Computed values

Q: What does PBEsol give for tetragonal CsNa2VO4 in I-42m?
A: The bulk modulus is 44 GPa.

Task: estimate the LDA result for rhombohedral GaBiS2 in R-3m.
Answer: shear modulus (Hill average) 34.25 GPa, Young's modulus (Hill average) 83.16 GPa, elastic constant C11 94.71 GPa, elastic constant C12 20.41 GPa, elastic constant C13 34.39 GPa and elastic constant C33 69.26 GPa

Task: estimate the PBEsol result for LiCa2AgCl6 in R3 (+2% biaxial strain in the (0001) plane).
Answer: electron effective mass 0.48 m_e

In experiments on ZnS (phase not stated), the bulk modulus is 80.41 GPa (273 K).
Task: estimate the SOGGA result for 9R-ZnS in R3m.
Answer: bulk modulus 81 GPa

Task: estimate the PBEsol result for monoclinic LuCoGaO4 in Cm (at 6 gigapascals).
Answer: magnetic moment 0.00 μB/atom

Q: What does PBEsol give for tetragonal Pd2AuTl in P4/mmm?
A: The density of states within about 0.4 eV of the Fermi level is 0.361 states/eV per atom.

Q: What does r2SCAN give for monoclinic Mn2Pd3Ni in C2/m?
A: The magnetic moment is 1.61 μB/atom.

Q: What does PBEsol give for monoclinic Ba2LaIrO6 in C2/m (ε_biax = +1% in the (001) plane)?
A: The magnetic moment is 0.20 μB/atom.

Q: What does PBEsol give for CrRuFeAl in F-43m?
A: The magnetic moment is 0.24 μB/atom.

Task: estimate the r²SCAN+SOC result for tetragonal Sc3Cu2Zn in P4/mmm.
Answer: volume 17.5 Å³/atom

Task: estimate the HSE06 result for TlInAl2Po4 in P4/mcc.
Answer: density 7.540 g/cm³, mean distance to the nearest neighbour 2.924 Å, lattice constant a 8.757 Å and lattice constant c 6.945 Å

Task: estimate the PBEsol result for monoclinic Zr4RhPdP2 in Pm.
Answer: volume 17.6 Å³/atom

Task: estimate the PBEsol result for tetragonal KSrBi in P4/nmm (remark: without LO-TO splitting).
Answer: highest zone-center phonon 131 cm-1

Task: estimate the HSE06 result for tetragonal Co3GeTe4 in I-42m (remark: doubtful).
Answer: formation energy -0.26 eV/atom

Task: estimate the LDA result for monoclinic C18H8Se4 in P21/c.
Answer: hole mass (harmonic mean over directions) 1.242 m_e

Q: What does PBEsol give for Y2Co6Al3B in P-6m2 (on the lattice of Y2Ir6Al3B)?
A: The magnetic moment is 0.18 μB/atom.

Q: What does evGW0@r²SCAN give for rhombohedral Ba2LaTaO6 in R-3 (under uniaxial strain of +1.5% in the [1-100] direction)?
A: The theoretical smallest direct gap is 5.505 eV.

Q: What does PBEsol give for orthorhombic Bi2S2Te in Immm?
A: The lowest optical phonon at the zone centre (negative if imaginary) is -29.55 cm⁻¹.

Task: estimate the HSE06 result for diamond cubic Sn.
Answer: density of states within about 0.2 eV of the Fermi level 0.010 states/eV per atom

Q: What does MACE-MPA-0 (machine-learned potential) give for orthorhombic Y3Ni3Sn in Cmcm?
A: The lowest optical phonon at the zone centre (negative if imaginary) is 49.47 cm⁻¹.

Task: estimate the r2SCAN result for SrIn2SnO6 in R-3.
Answer: lattice constant a 5.544 Å, lattice constant c 17.65 Å, density 5.642 g/cm³ and mean distance to the nearest neighbour 2.149 Å

Task: estimate the SCAN result for monoclinic MgSnP2O8 in C2/m.
Answer: theoretical band gap 3.88 eV

Task: estimate the SevenNet-0 (machine-learned potential) result for Sr3In2O5Se in P4/mmm.
Answer: lowest optical phonon at the zone centre (negative if imaginary) -90.20 cm⁻¹

Q: What does r²SCAN+rVV10 give for tetragonal Ta2MnPd9 in I4/mmm (under uniaxial strain of -1.2% in the [100] direction) (remark: not the ground state)?
A: The magnetic moment is 0.42 μB/atom.